Task: estimate the DFT-HSE06 result for In8Bi2AsP3 (No. 6).
Answer: electronic DOS in a window of about ±0.4 eV centered on the Fermi energy 0.305 states/eV per atom

Task: estimate the v2-sregTM result for TiW2CrN4 (No. 187).
Answer: electronic DOS in a window of about ±0.4 eV centered on the Fermi energy 0.474 states/eV per atom

Q: What does rev-vdW-DF2 give for CoZr4N5 (No. 87) (treated as non-magnetic)?
A: The electronic DOS in a window of about ±0.4 eV centered on the Fermi energy is 0.612 states/eV per atom.

Q: What does r²SCAN+D3(BJ) give for W3TaS8 (No. 187)?
A: The electronic DOS in a window of about ±0.4 eV centered on the Fermi energy is 0.180 states/eV per atom.

Task: estimate the DFT-PBEsol result for Hf2ZrGeSe8 (No. 65).
Answer: electronic DOS in a window of about ±0.4 eV centered on the Fermi energy 0.432 states/eV per atom

Task: estimate the N12 result for NbCoGe (No. 62) (at the lattice parameters of MnCoGe).
Answer: electronic DOS in a window of about ±0.4 eV centered on the Fermi energy 0.674 states/eV per atom

Q: What does DFT-PBEsol give for Ca3FeNb2O9 (P-3m1) (at 3 GPa) (remark: doubtful: the run may have ended in a false, metastable or unconverged electronic or spin state)?
A: The electronic DOS in a window of about ±0.4 eV centered on the Fermi energy is 0.165 states/eV per atom, the spin polarization ratio near the Fermi energy is -75.55 % and the highest spin moment of any atom is 3.552 Bohr magnetons.

Task: estimate the WC result for FeCo2NiPd (No. 1).
Answer: electronic DOS in a window of about ±0.4 eV centered on the Fermi energy 1.017 states/eV per atom, spin polarization ratio near the Fermi energy -60.92 % and highest spin moment of any atom 2.647 Bohr magnetons

Task: estimate the DFT-HSE06 result for Sr4MgZn3Ge4 (No. 15).
Answer: electronic DOS in a window of about ±0.4 eV centered on the Fermi energy 0.146 states/eV per atom

Q: What does DFT-r2SCAN give for Ta7Pt6 (No. 166)?
A: The electronic DOS in a window of about ±0.4 eV centered on the Fermi energy is 0.659 states/eV per atom, the modulus of rigidity (Hill average) is 135.1 GPa, the E_VRH is 346.7 GPa, the stiffness matrix element C11 is 495.5 GPa, the stiffness matrix element C12 is 161.5 GPa and the stiffness matrix element C13 is 152.3 GPa.

Task: estimate the DFT-PBEsol result for Sc4Ru3Pd (No. 65).
Answer: electronic DOS in a window of about ±0.4 eV centered on the Fermi energy 0.592 states/eV per atom

Task: estimate the DFT-PBEsol result for Cd2CuHgTe4 (No. 25).
Answer: electronic DOS in a window of about ±0.4 eV centered on the Fermi energy 0.429 states/eV per atom

Q: What does DFT (LDA) give for Ni5Al6 (No. 71)?
A: The electronic DOS in a window of about ±0.4 eV centered on the Fermi energy is 0.399 states/eV per atom.

Task: estimate the DFT-PBEsol result for Ca3Nb2TiO9 (No. 164).
Answer: electronic DOS in a window of about ±0.4 eV centered on the Fermi energy 0.212 states/eV per atom

Task: estimate the DFT-HSE06 result for VPtGa (No. 63).
Answer: electronic DOS in a window of about ±0.4 eV centered on the Fermi energy 0.285 states/eV per atom and highest spin moment of any atom 2.241 Bohr magnetons

Task: estimate the DFT-PBEsol result for Y3Cu4Ge4 (Immm) (-1.5% uniaxial strain along [001]) (remark: doubtful: the average over energy may be far from the value at the Fermi level itself, and can even change the other way).
Answer: electronic DOS in a window of about ±0.4 eV centered on the Fermi energy 0.249 states/eV per atom

Task: estimate the HSEsol+SOC result for MoCoSi (No. 62).
Answer: electronic DOS in a window of about ±0.4 eV centered on the Fermi energy 0.511 states/eV per atom

Task: estimate the DFT-HSE06 result for Y2NiPdAs2 (Pmc21) (+0.8% uniaxial strain along [010]).
Answer: electronic DOS in a window of about ±0.4 eV centered on the Fermi energy 0.245 states/eV per atom

Task: estimate the DFT-r2SCAN result for R-phase NiTi (No. 147) (ε_biax = +1% in the (0001) plane).
Answer: electronic DOS in a window of about ±0.4 eV centered on the Fermi energy 1.108 states/eV per atom, E(ε) − E(0) 1.446 meV atom⁻¹ and half-trace of the in-plane stress tensor (compression negative) 1.615 GPa

Q: What does HISS give for Ba6NiAu (P-31c) (+2.25% shear strain between [1-100] and [0001])?
A: The electronic DOS in a window of about ±0.4 eV centered on the Fermi energy is 0.761 states/eV per atom.

Q: What does OFR2 give for Zr3TaSe8 (No. 166)?
A: The electronic DOS in a window of about ±0.4 eV centered on the Fermi energy is 0.336 states/eV per atom.

Q: What does DFT-PBEsol give for Ta3NbW2C3 (P3m1) (P3m1 order with 25% unlike pairs)?
A: The electronic DOS in a window of about ±0.4 eV centered on the Fermi energy is 0.345 states/eV per atom and the energy relative to the P3m1 ordering with 0% unlike pairs is -17.11 meV atom⁻¹.

Q: What does DFT-PBEsol give for Pd8CuAuIn6 (I4/mmm) (-1.5% uniaxial strain along [100])?
A: The electronic DOS in a window of about ±0.4 eV centered on the Fermi energy is 0.342 states/eV per atom, the E(ε) − E(0) is 0.733 meV atom⁻¹ and the uniaxial tensile stress (negative in compression) is -1.066 GPa.

Task: estimate the vdW-DF-C09 result for paramontroseite VO2.
Answer: electronic DOS in a window of about ±0.4 eV centered on the Fermi energy 0.515 states/eV per atom, spin polarization ratio near the Fermi energy 88.79 % and highest spin moment of any atom 1.003 Bohr magnetons